Computed values

PBEsol + Landauer transport predicts that the Cu-decorated Σ7(321)/[$\bar{1}$11] STGB in bcc-Mo (substituting for Mo, 2.69 solute atoms per nm²) (remark: the same calculation in r2SCAN missed its lab check on pure metals' clean boundaries; may not be converged) has a specific resistance added to the clean boundary's of 0.188 fΩ m², a specific resistance of 0.927 fΩ m², a mean electron reflection probability of 53.3 % and a Landauer conductance per area of 0.5750 ×10¹⁵ S/m².